Simulation summary

SbSeCl, nanosheet by DFT-r2SCAN -> ionization potential 6.17 eV
CuAgBa₂ (space group R3m) by SG4 (remark: doubtful: it includes the strain energy of another functional's geometry) -> formation energy -0.08 eV/atom
La₂OSe₂ (space group Cmc2₁), (100) slab, t_film = 6.2 Å by HISS+SOC -> computed band gap 2.73 eV
In2TeSe (space group R-3m), (11-20) surface, 6.4 Å film by DFT-r2SCAN -> work function 4.61 eV
La2Ni2O5 (space group C2/c) by DFT-HSE06 -> mean distance from Ni to its 4 nearest neighbours 1.946 Å
ZnCaP (space group C2/m), (110) slab, t_film = 7.4 Å by DFT-HSE06 -> computed smallest direct gap 0.302 eV
Pt13Ni3 (space group Amm2) by DFT-r2SCAN -> density of states within about 0.4 eV of the Fermi level 1.151 states/eV per atom, spin polarisation near the Fermi level -30.55 %, largest spin moment on one atom 1.078 μB
Co₂TmB₂C (space group I4/mmm) by DFT-HSE06 -> computed band gap 0.00 eV
ZnSr₂GeN (space group P2₁/m), (010) slab, t_film = 3.8 Å by DFT-HSE06 -> electron affinity 1.70 eV
In₃PtSc₄ (space group P4/mmm), (110) slab, t_film = 4.6 Å by DFT-r2SCAN -> work function 3.62 eV
orthorhombic AlAgO₂, phosphorus substitutional on oxygen (3-fold site), 1 out of 16 by DFT-PBEsol -> net spin moment of the cell 1 μB, largest spin moment on one atom 0.199 μB
Tl₅LaTe₄ (space group C2/m) by DFT-PBEsol -> bulk modulus 25 GPa
Cr₃Ca₂O₈ (space group C2/m), (110) slab, t_film = 15.3 Å by DFT-HSE06 (remark: doubtful: the cells may be in different spin or electronic states, so their differences needn't come from the stated change) -> ionization potential 5.47 eV
VNi2Ge, (010) film, about 8 Å thick (on the ordered crystal's own axes), with Pt for the outermost Ni by SOGGA -> density of states within about 0.2 eV of the Fermi level 0.746 states/eV per atom
SnPbAg₂Cl₆ (space group R3), neutral silver vacancy (site 1 of 2), 30-atom supercell by DFT (LDA) (remark: doubtful: the moment doesn't fit the electron count, so bands are partly filled on this k-mesh) -> net spin moment of the cell 0.781 μB, largest spin moment on one atom 0.166 μB
Al₂Fe₃ (space group Fdd2), (010) slab, t_film = 6.1 Å by DFT-r2SCAN (remark: doubtful: the cells may differ in a second way, such as a distortion that only some of them made, so their differences needn't come from the stated change) -> density of states within about 0.2 eV of the Fermi level 0.654 states/eV per atom, spin polarisation near the Fermi level -41.84 %, largest spin moment on one atom 2.657 μB
kawazulite (Bi₂Te₂Se), iodine substitutional on tellurium, 1 out of 14 by r2SCAN+D3(BJ) -> substitution energy 0.09 eV
Sc₅Y₃N₈ (space group Cm), carbon substitutional on nitrogen (site 4 of 8), 1 out of 16 by DFT-r2SCAN -> substitution energy 4.17 eV
Sn₃Pd₂Y₃ (space group P-62m), (10-10) slab, t_film = 6.5 Å by DFT-r2SCAN -> mean distance to the nearest neighbour 2.830 Å, distance between the film's outermost nuclei 4.876 Å, shortest distance between two atoms 2.738 Å
MnCrV₄ (space group P4/mmm), (110) slab, t_film = 4.1 Å by HSE12s -> computed band gap 0.00 eV
CaS₂O₆, sodium substitutional on calcium in a sheet, 1 out of 4 by r2SCAN+D3(BJ) -> computed widest gap near the Fermi level 6.128 eV, computed gap between filled and empty levels 0.000 eV
Pb₂MgS₂Se (space group P-3m1), (11-20) slab, t_film = 8.1 Å by DFT (LDA) -> ionization potential 5.13 eV
Al₂Zn₂Ce (space group I4/mmm) by DFT-HSE06 -> density of states within about 0.4 eV of the Fermi level 0.239 states/eV per atom, spin polarisation near the Fermi level -0.43 %, largest spin moment on one atom 0.985 μB
Mn₂BaC₂ (space group I4/mmm) by r2SCAN-L (remark: doubtful: it includes the strain energy of another functional's geometry) -> formation energy -0.17 eV/atom